DFT results

Q: What does r2SCAN+U+rVV10 give for rhombohedral MgMn3Br8 (space group R-3m, #166)?
A: The nearest neighbours (Mg–Br) is 2.68 Å and the nearest neighbours (Mn–Br) is 2.69 Å.

Q: What does r2SCAN give for orthorhombic MnFe4 (space group Fmmm, #69)?
A: The nearest neighbours (Fe–Fe) is 2.47 Å and the nearest neighbours (Mn–Mn) is 2.51 Å.

Task: estimate the r2SCAN+rVV10 result for CaZn2Br6·6H2O (space group C2/m).
Answer: nearest neighbours (O–H) 0.97 Å, nearest neighbours (Ca–O) 2.34 Å, nearest neighbours (H–Br) 2.35 Å and nearest neighbours (Zn–Br) 2.36 Å

Q: What does r2SCAN give for trigonal ErAlTeO6 (space group P-31c, #163)?
A: The nearest neighbours (Al–O) is 1.91 Å, the nearest neighbours (Te–O) is 1.92 Å and the nearest neighbours (Er–O) is 2.27 Å.